Q: What does PET-OMat-S (machine-learned potential) give for SnBiPd [No. 160]?
A: The stiffness matrix element C11 is 46.81 GPa, the stiffness matrix element C12 is 42.42 GPa, the stiffness matrix element C13 is 48.04 GPa, the stiffness matrix element C33 is 75.62 GPa and the stiffness matrix element C44 is 7.15 GPa.

Task: estimate the SevenNet-l3i5 (machine-learned potential) result for Au2Mg3 [R-3m].
Answer: stiffness matrix element C11 36.85 GPa, stiffness matrix element C12 31.22 GPa, stiffness matrix element C13 56.35 GPa, stiffness matrix element C33 119.6 GPa and stiffness matrix element C44 28.46 GPa